Simulation summary

1. Zn3Cd2O5 (R-3m, rhombohedral), magnesium replacing zinc (MgZn) (site 1 of 2), substitution level 1/12: HSE06 energy of substitution -2.73 eV
2. CdPd2Ce2 (P4/mbm, tetragonal), (100) facet, d_slab = 3.8 Å: PBEsol work function 2.78 eV
3. Hg3Cd4Te7 (C2, monoclinic), selenium replacing tellurium (SeTe) (site 5 of 7), substitution level 1/14: PBEsol energy of substitution -0.30 eV
4. SnHfO4 (Pmmm, orthorhombic), bismuth replacing hafnium (BiHf) (site 2 of 2), substitution level 1/4: r²SCAN+rVV10 energy of substitution 8.99 eV
5. AuAgF6 (P312): vdW-DF2 calculated largest energy gap near the Fermi level 0.646 eV, calculated energy of the lowest unoccupied state relative to the highest occupied state 0.646 eV
6. rhombohedral MoB2, aluminum replacing molybdenum (AlMo), substitution level 1/8: PBEsol energy of substitution 1.71 eV
7. Nb2NiAs (P21/m): r2SCAN volume 15.4 Å³ per atom
8. AlGa7As8 (Fmm2, orthorhombic), zinc replacing gallium (ZnGa) (site 2 of 3), substitution level 1/14: HSE06 calculated largest energy gap near the Fermi level 1.472 eV, calculated energy of the lowest unoccupied state relative to the highest occupied state 0.000 eV
9. GaIr2Ti (P4/mmm, tetragonal), hafnium replacing titanium (HfTi), substitution level 1/8: HSE06 energy of substitution -0.05 eV
10. V2BaO6 (C222, orthorhombic), germanium replacing vanadium (Ge_V) (site 1 of 2), substitution level 1/6: PBEsol total magnetization of the cell 1 Bohr magnetons, maximum spin magnetic moment on a single atom 0.384 Bohr magnetons
11. MoO3 (P4/nmm): r2SCAN ρ 4.213 g/cm³, average nearest-neighbor distance ⟨dNN⟩ 1.798 Å, lattice parameter a 5.261 Å, unit cell dimension c 4.099 Å, average nearest-neighbor distance around Mo (CN = 5) 1.854 Å; vs experiment: MoO3 (Pnma): density = 4.69 g/cm³ (298 K)
12. CoIrW6 (Pm-3, cubic), neutral missing cobalt atom (VCo), 32-atom supercell, elemental reference states: PBEsol defect formation energy 3.10 eV
13. In8Au5Sb2 (Cm, monoclinic), neutral missing indium atom (VIn) (site 4 of 8), 45-atom simulation cell: PBEsol (remark: doubtful) electronic density of states near the Fermi level (within about 0.4 eV) 0.335 states/eV per atom
14. Sn8PdNi (C222, orthorhombic): BEEF-vdW calculated bandgap energy 0.00 eV
15. ZrNb4CrC6 (P2/m): r2SCAN (remark: not the ground state) electronic density of states near the Fermi level (within about 0.4 eV) 0.317 states/eV per atom, spin polarisation of the electronic states near the Fermi level 12.18 %, maximum spin magnetic moment on a single atom 2.430 Bohr magnetons
16. Nb (P63/mmc, hexagonal), substitutional molybdenum (MoNb) (16-fold site), substitution level 1/36: HSE06 electronic density of states near the Fermi level (within about 0.4 eV) 0.538 states/eV per atom
17. Ni4La2GeP3 (Cmm2, orthorhombic), arsenic replacing phosphorus (AsP) (site 3 of 3), substitution level 1/9: r2SCAN electronic density of states near the Fermi level (within about 0.4 eV) 0.494 states/eV per atom
18. Al3CuY3Si2 (P-62m, hexagonal), (10-10) facet, d_slab = 5.9 Å: r2SCAN work function 3.07 eV
19. Ga2AlNi3Gd3 (Amm2, orthorhombic): r2SCAN (remark: doubtful: it includes the strain energy of another functional's geometry) excess enthalpy over a mechanical mixture of P-62m GdNiAl and P-62m GdNiGa -2.802 meV/atom
20. Zr2HfS2TeSe3 (Cm, monoclinic): MACE-MPA-0 (machine-learned potential) (remark: doubtful: it includes the strain energy of another functional's geometry) enthalpy of formation -1.32 eV/atom
21. SnGeSi8 (P1, triclinic), neutral missing silicon atom (VSi) (site 2 of 8), 30-atom supercell, elemental reference states: PBEsol defect formation energy 2.24 eV
22. GaZn2CuY4 (R-3m, rhombohedral), (11-20) facet, d_slab = 12.4 Å: HSE03 (remark: doubtful: it includes the strain energy of another functional's geometry) surface energy per unit area 1.10 J/m2
23. MnFe2Pt (I4/mmm), (100) surface, 5.4 Å film: HSE06 (remark: not the ground state) magnetization M 2.74 μB/atom
24. spinel MnFe2O4 (Fd-3m): PBEsol electronic density of states near the Fermi level (within about 0.4 eV) 0.688 states/eV per atom, spin polarisation of the electronic states near the Fermi level -77.55 %, maximum spin magnetic moment on a single atom 3.661 Bohr magnetons; vs experiment: ordered moment = 4.6 μB (spinel, for Mn, 4.2 K, tetrahedral A site, neutron diffraction)